DFT results

Crystal  System  Functional  HOMO energy [eV]  LUMO energy (may be a diffuse state) [eV]  Continuum solvation energy [kJ/mol]  Dipole moment [D]
C6H18N4 in water  singlet; ligand, in any protonation state: triethylenetetramine  ωB97M-V/SMD//B3LYP-D4 with no outer waters  -8.602  1.376  -67.5  4.63